Simulation summary

Task: estimate the r²SCAN molecular dynamics result for one impact of a neutral 25 eV Ar atom on β-Si3N4(0001) (6.0 NH2, 6.0 NH per nm²) after NH2 → Cl exchange at 6.0 per nm² (normal incidence, impact parameter 0.08 Å to H (0.7 Å above the top) and 0.49 Å to N (0.1 Å below the top), slab at 0 K) (remark: not checked against measurements; one trajectory, not a mean).
Answer: E_kin(reflected Ar) 3.68 eV, final-to-initial energy ratio of scattered Ar 14.7 %, angle of emergence of the backscattered Ar from the normal 9 ° and scattering angle of reflected Ar relative to the incident direction 171 °